First-principles data

Task: estimate the GGA-PBEsol result for HfTiSi (P6_3/mmc, No. 194) (-1.2% biaxial strain in the (0001) plane).
Answer: energy relative to the unstrained cell 5.025 meV/atom and mean in-plane stress, positive in tension -4.079 GPa

Q: What does PBE0+D4 give for Na2CaNI (P4/mmm) (+1.5% uniaxial strain along [100]) (remark: doubtful: it includes the strain energy of another functional's geometry)?
A: The energy relative to the unstrained cell is 2.968 meV/atom.

Q: What does GFN1-xTB (tight binding) give for ordered InP0.8As0.2 (R3m, No. 160) (+4.5% shear strain between [0001] and [1-100])?
A: The energy relative to the unstrained cell is 3.249 meV/atom and the shear stress is 0.864 GPa.

Q: What does rev-vdW-DF2 give for ordered MoSe0.75Te1.25 (P3m1, No. 156) (+1.12% shear strain between [1-100] and [0001])?
A: The energy relative to the unstrained cell is 0.181 meV/atom and the shear stress is 0.196 GPa.

Task: estimate the SevenNet-l3i5 (machine-learned potential) result for ordered Hf0.75Zr0.25N (R-3m, No. 166) (+3% biaxial strain in the (10-10) plane).
Answer: energy relative to the unstrained cell 26.45 meV/atom and mean in-plane stress, positive in tension 11.70 GPa

Task: estimate the PET-OMAD-S (machine-learned potential) result for Sn2Ag3Cu3 (Pmm2, No. 25) (+2% biaxial strain in the (001) plane, other dimensions held).
Answer: energy relative to the unstrained cell 7.967 meV/atom and mean in-plane stress, positive in tension 3.822 GPa

Task: estimate the PET-OMat-S (machine-learned potential) result for ScCu2AlO4 (C2/m) (+2.25% shear strain between [010] and [100]).
Answer: energy relative to the unstrained cell 0.462 meV/atom and shear stress 0.596 GPa

Task: estimate the SevenNet-l3i5+D3(BJ) (machine-learned potential) result for CaZrO3 (P3m1) (-1% biaxial strain in the (0001) plane).
Answer: energy relative to the unstrained cell 2.436 meV/atom and mean in-plane stress, positive in tension -3.121 GPa

Q: What does r²SCAN give for Mo2WN3 (P-6m2, No. 187) (+2% biaxial strain in the (11-20) plane) (remark: doubtful)?
A: The energy relative to the unstrained cell is 18.32 meV/atom.

Task: estimate the PET-MAD-S 1.6 (machine-learned potential) result for Sc2GeSiO7 (Cm, No. 8) (+4.5% shear strain between [010] and [001]).
Answer: energy relative to the unstrained cell 6.092 meV/atom and shear stress 3.608 GPa

Q: What does PET-OMat-S (machine-learned potential) give for Pt8GeSi7 (Pm) (-2.25% biaxial strain in the (010) plane)?
A: The energy relative to the unstrained cell is 9.917 meV/atom and the mean in-plane stress, positive in tension is -4.670 GPa.

Task: estimate the MACE-MPA-0 (machine-learned potential) result for ordered Hf0.25Ti0.75N (P4/mmm, No. 123) (+3% biaxial strain in the (100) plane).
Answer: energy relative to the unstrained cell 25.82 meV/atom and mean in-plane stress, positive in tension 13.06 GPa

Q: What does MACE-MPA-0 (machine-learned potential) give for ordered CaMg1.75Zn0.25 (Amm2, No. 38) (-1% biaxial strain in the (001) plane)?
A: The energy relative to the unstrained cell is 1.086 meV/atom and the mean in-plane stress, positive in tension is -0.647 GPa.

Task: estimate the GFN1-xTB (tight binding) result for zincblende GaN (+2.4% biaxial strain in the (110) plane).
Answer: energy relative to the unstrained cell 8.920 meV/atom and mean in-plane stress, positive in tension 4.434 GPa

Task: estimate the PET-OMAD-S (machine-learned potential) result for ordered In0.5Ga1.5O3 (R3, No. 146) (+2% biaxial strain in the (0001) plane, other dimensions held).
Answer: energy relative to the unstrained cell 12.61 meV/atom and mean in-plane stress, positive in tension 9.177 GPa

Q: What does MACE-MPA-0 (machine-learned potential) give for ZnSiN2 (R3m, No. 160) (+0.5% biaxial strain in the (0001) plane)?
A: The energy relative to the unstrained cell is 0.617 meV/atom and the mean in-plane stress, positive in tension is 1.812 GPa.